When F6K2Ti in P63mc is calculated with r²SCAN (remark: signs depend on the cell's orientation), the r13 Pockels coefficient is -0.62 pm/V, the r51 Pockels coefficient is 0.23 pm/V and the r33 Pockels coefficient is -0.17 pm/V.